Simulation summary

MACE-MPA-0 (machine-learned potential) predicts that MoRe2O9 in P4/mmm, tetragonal (biaxially strained by -1% in the (100) plane) has a strain energy Es of 5.151 meV per atom and an average in-plane stress (tensile positive) of -6.142 GPa.

PET-OMAD-S (machine-learned potential) predicts that pyrochlore La2Ti2O7 in Fd-3m (-1.5% uniaxial strain along [110]) has a strain energy Es of 1.731 meV per atom and a longitudinal stress in uniaxial tension (+) or compression (−) of -2.963 GPa.

Stillinger-Weber (force field) predicts that wurtzite GaN in P63mc (+1.5% biaxial strain in the (11-20) plane) has a strain energy Es of 6.181 meV per atom and an average in-plane stress (tensile positive) of 5.720 GPa.

r2SCAN gives Sc4Ir7Co in C2/m (+1.6% uniaxial strain along [001]) (remark: doubtful: it includes the strain energy of another functional's geometry) a strain energy Es of 1.119 meV per atom.

MACE-MPA-0 (machine-learned potential) gives Ba2TiTaO6 in P4/mmm, tetragonal (biaxially strained by +0.5% in the (001) plane) a strain energy Es of 0.664 meV per atom and an average in-plane stress (tensile positive) of 1.527 GPa.

PBEsol gives AgAuCuSn in P3m1, trigonal ((0001) in-plane biaxial strain of -3%, no out-of-plane cell relaxation) (remark: doubtful) a strain energy Es of 24.43 meV per atom.

PET-OMat-S (machine-learned potential) predicts that YSc2N3 in C2/m (+1.5% uniaxial strain along [010], other dimensions held) has a strain energy Es of 3.016 meV per atom and a longitudinal stress in uniaxial tension (+) or compression (−) of 5.075 GPa.

PET-MAD-S 1.6 (machine-learned potential) gives Zr3GeO8 in Immm, orthorhombic (-1% uniaxial strain parallel to [010]) a strain energy Es of 1.563 meV per atom and a longitudinal stress in uniaxial tension (+) or compression (−) of -4.176 GPa.

PBE+D3(BJ) predicts that In7P5As2 in R3m, rhombohedral (biaxially strained by +1% in the (0001) plane) has a strain energy Es of 2.071 meV per atom and an average in-plane stress (tensile positive) of 1.224 GPa.

MACE-MPA-0 (machine-learned potential) predicts that NaTi2CAs in P4mm (-3.6% uniaxial strain along [100], other dimensions held) has a strain energy Es of 8.800 meV per atom and a longitudinal stress in uniaxial tension (+) or compression (−) of -3.912 GPa.

PET-OMAD-S (machine-learned potential) gives InBP2 in P-4m2 (+4.5% biaxial strain in the (001) plane, other dimensions held) a strain energy Es of 43.50 meV per atom and an average in-plane stress (tensile positive) of 8.056 GPa.

MACE-MPA-0 (machine-learned potential) predicts that ZrSn2GeSi2N8 in Pm, monoclinic (-4.5% uniaxial strain parallel to [001]) has a strain energy Es of 6.678 meV per atom and a longitudinal stress in uniaxial tension (+) or compression (−) of -2.101 GPa.

RPBE gives a two-dimensional crystal of InTeI (uniaxial Δa/a0 = +3% at fixed transverse dimensions, with a the shortest lattice vector) a strain energy Es of 3.163 meV per atom and a uniaxial stress (tension positive) of 0.564 N/m.

PBE predicts that ordered In0.5Ga0.5As in P3m1, trigonal (biaxially strained by -1.5% in the (0001) plane) has a strain energy Es of 4.716 meV per atom and an average in-plane stress (tensile positive) of -1.883 GPa.

PET-OMAD-S+D3(BJ) (machine-learned potential) predicts that Be3ZnO4 in Amm2, orthorhombic (+1.2% shear deformation between [001] and [010]) has a strain energy Es of 0.132 meV per atom and a shear stress τ of 0.441 GPa.

WC predicts that PbSrTi2O6 in P4mm, tetragonal (-3% uniaxial strain parallel to [110]) has a strain energy Es of 9.368 meV per atom and a longitudinal stress in uniaxial tension (+) or compression (−) of -8.231 GPa.